First-principles data

Y6Ge2SbSe3 in P-1, neutral Sb-on-Se antisite (site 1 of 2), 36-atom cell, from the pure elements | GGA-PBEsol | defect formation enthalpy ΔH$_{f}$: 1.78 eV